DFT results

PET-MAD-S 1.6 (machine-learned potential) predicts that Ta4InSe4S4 in F-43m, No. 216 has a Hill-averaged shear modulus GH of 18.69 GPa, a Hill Young's modulus EH of 51.11 GPa, an elastic constant C11 of 81.81 GPa, an elastic constant C12 of 55.20 GPa, an elastic constant C44 of 23.47 GPa and a Poisson's ratio νH in the Hill approximation of 0.367.
PET-OMat-S (machine-learned potential) gives CdZn4Te5 in I-4, No. 82 a Hill-averaged shear modulus GH of 19.34 GPa, a Hill Young's modulus EH of 50.13 GPa, an elastic constant C11 of 62.08 GPa, an elastic constant C12 of 28.00 GPa, an elastic constant C13 of 33.00 GPa and an elastic constant C33 of 57.05 GPa.
PET-OMat-S (machine-learned potential) gives CdSnZn2Te4 in I-4, No. 82 (remark: doubtful: the cell is unstable against strain in DFT) a Hill-averaged shear modulus GH of 6.96 GPa, a Hill Young's modulus EH of 19.56 GPa, an elastic constant C11 of 47.05 GPa, an elastic constant C12 of 29.57 GPa, an elastic constant C13 of 28.70 GPa and an elastic constant C33 of 40.77 GPa.
PET-OMat-S (machine-learned potential) gives Sr2Pt2AlGa3Si2 in C2 a Hill-averaged shear modulus GH of 35.43 GPa, a Hill Young's modulus EH of 92.62 GPa, a maximum zone-centre phonon frequency ω_max of the modelled cell of 324.2 cm-1, a ΔE_mix vs. I4mm SrPtAl2Si and I4mm SrPtGa2Si of 2.185 meV per atom, a Poisson's ratio νH in the Hill approximation of 0.307 and an isotropic aggregate VP of 4.245 km/s.
SevenNet-l3i5 (machine-learned potential) gives BaAu3TlIn2 in Pm, No. 6 a Hill-averaged shear modulus GH of 9.63 GPa, a Hill Young's modulus EH of 27.00 GPa, a maximum zone-centre phonon frequency ω_max of the modelled cell of 113.2 cm-1, a ΔE_mix vs. Pmmn BaAu3In3 and Pmmn BaAu3Tl3 of 4.838 meV per atom, a Poisson's ratio νH in the Hill approximation of 0.402 and an isotropic aggregate VP of 2.361 km/s.
MACE-MPA-0 (machine-learned potential) gives Sc2NiPtPd2ZnCd in I2_12_12_1, No. 24 a Hill-averaged shear modulus GH of 39.59 GPa, a Hill Young's modulus EH of 107.0 GPa, a maximum zone-centre phonon frequency ω_max of the modelled cell of 236.1 cm-1, a ΔE_mix vs. P-4m2 Sc2Pt2Pd2ZnCd and P-4m2 Sc2Ni2Pd2ZnCd of 4.227 meV per atom, a Poisson's ratio νH in the Hill approximation of 0.352 and an isotropic aggregate VP of 4.315 km/s.
PET-OMat-S (machine-learned potential) gives MoCoNi2Si5 in I-4m2 a Hill-averaged shear modulus GH of 57.53 GPa, a Hill Young's modulus EH of 154.7 GPa, an elastic constant C11 of 239.8 GPa, an elastic constant C12 of 115.1 GPa, an elastic constant C13 of 139.8 GPa and an elastic constant C33 of 225.3 GPa.
PET-OMat-S (machine-learned potential) predicts that Ni2AgSn in Ama2, No. 40 has a Hill-averaged shear modulus GH of 32.03 GPa, a Hill Young's modulus EH of 88.68 GPa, a Poisson's ratio νH in the Hill approximation of 0.384, an isotropic aggregate VP of 4.220 km/s, an aggregate shear-wave velocity VS of 1.830 km/s and a θD^el of 249.9 K.
PET-OMat-S (machine-learned potential) gives Ag5Al6 in C2/m, No. 12 a Hill-averaged shear modulus GH of 22.88 GPa, a Hill Young's modulus EH of 62.98 GPa, a Poisson's ratio νH in the Hill approximation of 0.376, an isotropic aggregate VP of 4.288 km/s, an aggregate shear-wave velocity VS of 1.911 km/s and a θD^el of 250.2 K.
PET-OMat-S (machine-learned potential) gives TiPtCu2 in P2_1/m, No. 11 a Hill-averaged shear modulus GH of 63.25 GPa, a Hill Young's modulus EH of 167.6 GPa, a Poisson's ratio νH in the Hill approximation of 0.325, an isotropic aggregate VP of 4.694 km/s, an aggregate shear-wave velocity VS of 2.389 km/s and a θD^el of 331.8 K.
SevenNet-0 (machine-learned potential) gives Y2NO in R-3m, No. 166 a Hill-averaged shear modulus GH of 77.27 GPa, a Hill Young's modulus EH of 199.5 GPa, an elastic constant C11 of 263.1 GPa, an elastic constant C12 of 108.3 GPa, an elastic constant C13 of 112.6 GPa and an elastic constant C33 of 238.4 GPa.
PET-OMat-S (machine-learned potential) gives Ba2VS4 in P2_1/m, No. 11 a Hill-averaged shear modulus GH of 12.08 GPa, a Hill Young's modulus EH of 31.55 GPa, a Poisson's ratio νH in the Hill approximation of 0.306, an isotropic aggregate VP of 3.380 km/s, an aggregate shear-wave velocity VS of 1.788 km/s and a θD^el of 194.8 K.